zinc-blende CdSe (F-43m), (110) surface, 11.0 Å film; PET-MAD-S 1.6 (machine-learned potential); surface energy: 0.37 J/m2
PbSnSSe (R3m), (11$\bar{2}$0) surface plane, 8.5 Å thick film; PBEsol (remark: doubtful: it includes the strain energy of another functional's geometry); surface energy: 0.32 J/m2
orthorhombic tridymite (silica) (C222$_1$), (110) surface plane, 13.2 Å thick film; SevenNet-0+D3(BJ) (machine-learned potential); surface energy: 1.85 J/m2; vs observed: SiO2 (amorphous, fused silica): mean surface energy 0.3 J/m² (approximate, solid-vapour)
BaZn$_2$Sn$_2$ (P4/nmm), (100) surface plane, 9.5 Å thick film; PET-OMat-S (machine-learned potential); surface energy: 0.49 J/m2
Si$_3$C$_2$Ge (I$\bar{4}$m2), (100) surface plane, 8.1 Å thick film; MACE-MPA-0 (machine-learned potential); surface energy: 1.50 J/m2
TlAlPAs (P3m1), (11-20) surface, 8.2 Å film; WC (remark: doubtful: it includes the strain energy of another functional's geometry); surface energy: 0.41 J/m2
PdAu (P$\bar{6}$m2), (11$\bar{2}$0) surface plane, 5.6 Å thick film; EAM (force field); surface energy: 1.40 J/m2
LiNiO2 (I41/amd), (001) surface, 6.2 Å film; r2SCAN (remark: doubtful: it includes the strain energy of another functional's geometry); surface energy: 1.58 J/m2
TaNbN (P3m1), (11-20) surface, 6.2 Å film; BLYP (remark: doubtful: it includes the strain energy of another functional's geometry); surface energy: 2.17 J/m2
PtNiSi2 (Pmc21), (010) surface, 11.6 Å film; LDA (remark: doubtful: it includes the strain energy of another functional's geometry); surface energy: 2.60 J/m2
Heusler Co$_2$MnGa (Fm$\bar{3}$m), (110) surface plane, 6.1 Å thick film; PBE; surface energy: 2.07 J/m2
PtNiGe$_2$ (Pmn2$_1$), (100) surface plane, 5.4 Å thick film; MACE-MPA-0 (machine-learned potential); surface energy: 1.17 J/m2
RuRhAl2 (P4/mmm), (110) surface, 10.5 Å film; PBEsol; surface energy: 2.45 J/m2
rock-salt MgS (Fm-3m), (001) surface, 10.4 Å film; LDA (VWN) (remark: doubtful: it includes the strain energy of another functional's geometry); surface energy: 0.60 J/m2
SnSi$_4$C$_3$Ge$_2$ (R3m), (11$\bar{2}$0) surface plane, 7.0 Å thick film; r2SCAN+SOC (remark: doubtful: it includes the strain energy of another functional's geometry); surface energy: 1.00 J/m2
half-Heusler ScAuSn (F$\bar{4}$3m), (110) surface plane, 11.3 Å thick film; PET-OMAD-S (machine-learned potential); surface energy: 1.37 J/m2